Simulation summary

## Mg2HfZn3 [P4/mmm]
PET-OMAD-S (machine-learned potential) results
volume: 17.1 Å³/atom

## Sr₃Sc₂O₅S [#123], +1.5% biaxial strain in the (001) plane
DFT (r2SCAN) results
strain normal to the (001) plane: -1.289 %

## YIn₄P₅ [#119]
HISS results
calculated smallest direct gap: 1.971 eV
hole mass (harmonic mean over directions): 0.416 m_e

## HfZr4WN6 [P3m1]
PET-MAD-S 1.6 (machine-learned potential) results
bulk modulus: 236 GPa